Q: What does B3PW91 give for alpha-SrSiO₃ (space group C2/c) (+1.2% [010] uniaxial strain)?
A: The calculated band gap is 6.74 eV.

Q: What does PBEsol+DMFT give for Pd₂Ni₂Ba₂Sb₃ (space group I-4m2) (at the lattice parameters of Ba₂Pt₂Pd₂Sb₃)?
A: The calculated band gap is 0.00 eV.

Q: What does HSE give for Ag₂ScAsS₄ (space group P2/m)?
A: The calculated band gap is 0.84 eV.

Task: estimate the r2SCAN+D3(BJ) result for SnTi₂Se₆ (space group P-31m).
Answer: volume 23.5 Å³ per atom

Task: estimate the GGA-PBEsol result for Bi₂Ca₂RbCs (space group P4mm).
Answer: bulk modulus 17 GPa

Q: What does PET-MAD-S 1.6 (machine-learned potential) give for GaAuNb (space group P6₃/mmc)?
A: The lowest optical phonon at the zone centre (negative if imaginary) is 17.44 cm⁻¹.

Task: estimate the MACE-MPA-0 (machine-learned potential) result for PtIr₃Rh₄Mn₄Si₄ (space group P-43m) (remark: without LO-TO splitting).
Answer: top optical phonon 329 cm⁻¹

Task: estimate the PET-OMat-S (machine-learned potential) result for Ta₆Hf₂SiGe₃ (space group C2).
Answer: volume 17.3 Å³ per atom

Task: estimate the LAK result for AlFe₄Si₃ (space group P4/mmm) (-2.4% (100) biaxial strain).
Answer: energy relative to the unstrained cell 23.57 meV/atom and mean in-plane stress, positive in tension -15.12 GPa

Task: estimate the r²SCAN result for AuAg₂Pt₃Mg₆Ba₃ (space group Fmm2).
Answer: longest distance from Au to its first shell of neighbours 2.877 Å

Q: What does RPA@r2SCAN give for TiCa₂O₄ (space group I4/mmm)?
A: The energy of formation is -3.29 eV per atom.

Task: estimate the DFT-LDA result for CoCrF6 (space group R-3).
Answer: net moment 0.12 μB per atom

Q: What does GGA-PBEsol give for NbRbCsCl₄Br₂ (space group I-4m2) (+3% [001] uniaxial strain)?
A: The volume is 30.3 Å³ per atom.

Task: estimate the HSE06+D3(BJ) result for Ru₂ZrHfN₄ (space group P3m1).
Answer: calculated band gap 0.00 eV

Task: estimate the GGA-PBEsol result for CrCdKBr₆ (space group P312) (-0.5% (0001) biaxial strain).
Answer: net moment 0.33 μB per atom

Q: What does HSE give for NiPd2Co (space group I4/mmm)?
A: The calculated band gap is 0.00 eV.